* monoclinic C10H8As3O6V (#5): N12 (remark: doubtful) hole effective mass (harmonic mean over directions) 3.747 m_0
* rhombohedral PbCd4S5 (#160): r2SCAN hole effective mass (harmonic mean over directions) 1.221 m_0
* trigonal Ga4Al4Te3SeS4 (#156): rev-vdW-DF2 (remark: doubtful) hole effective mass (harmonic mean over directions) 0.267 m_0
* monoclinic AgZnAlSe3 (#8), Cm order with 57% unlike pairs: GAM hole effective mass (harmonic mean over directions) 0.993 m_0
* orthorhombic Cs3NaPd2H4 (#38): PBEsol (remark: doubtful) hole effective mass (harmonic mean over directions) 1.566 m_0
* monoclinic ScGa2AlN4 (#6), +4.5% shear strain between [100] and [010]: LDA (remark: doubtful) hole effective mass (harmonic mean over directions) 0.738 m_0
* C2H6Zn (P21/c), at 3 GPa: rVV10 hole effective mass (harmonic mean over directions) 1.763 m_0
* tetragonal MgAg2SiTe4 (#121), -1.5% uniaxial strain along [110]: N12 hole effective mass (harmonic mean over directions) 0.240 m_0, total energy per atom referenced to zero strain 0.966 meV atom⁻¹, stress along the uniaxial loading direction (positive for tension) -0.636 GPa
* hexagonal LiAlO2 (#194), at 4 GPa: GLLB-SC hole effective mass (harmonic mean over directions) 1.324 m_0
* Mg2SnTe4 (I-42m): r2SCAN hole effective mass (harmonic mean over directions) 0.481 m_0, G_Hill 10.61 GPa, E_Hill 27.39 GPa, elastic stiffness coefficient c11 30.28 GPa, elastic stiffness coefficient c12 12.55 GPa
* TiO2(B) (#12): r2SCAN hole effective mass (harmonic mean over directions) 3.804 m_0 [expt.: TiO2 (anatase, I41/amd): hole mass 0.8 m_e]
* trigonal Pb3Sn3S2Se4 (#164): HSE06 (remark: doubtful: the gap is so narrow that the bands may be inverted) hole effective mass (harmonic mean over directions) 0.106 m_0